4H-silicon carbide, defect pair of a C vacancy and H at an interstitial site, on the quasi-cubic site of C, net spin 0 μB at charge +1 and 1 μB at charge 0 by DFT-r2SCAN (remark: such values missed their lab check) => free-to-bound emission linewidth at 0 K (electron capture in charge state +1) 0.37 eV, 0 K emission peak width (FWHM) for capture of a VBM hole by the 0 charge state 0.39 eV
monoclinic hafnium oxide (space group P2_1/c, #14), defect pair of substitutional S on the O site and H at an interstitial site, on the O site with 3 Hf neighbours at a mean 2.08 Å, net spin 1 μB at charge 0 and 0 μB at charge -1 by DFT-HSE06 (remark: one charge is never the lowest (negative U); the host also self-traps holes; such values missed their lab check) => 0 K emission peak width (FWHM) for capture of a VBM hole by the -1 charge state 0.49 eV
α-alumina (space group R-3c, #167), Fe at an interstitial site, net spin 2 μB at charge +2 and 3 μB at charge +1, in a metastable form at charge +2 by DD-r2SCAN (remark: a lower electronic state was found; such values missed their lab check) => free-to-bound emission linewidth at 0 K (electron capture in charge state +2) 0.85 eV, 0 K emission peak width (FWHM) for capture of a VBM hole by the +1 charge state 0.82 eV
zinc-blende gallium arsenide, substitutional Ir on the Ga site, net spin 0 μB at charge +2 and 1 μB at charge +1 by DD-r2SCAN (remark: such values missed their lab check) => free-to-bound emission linewidth at 0 K (electron capture in charge state +2) 0.11 eV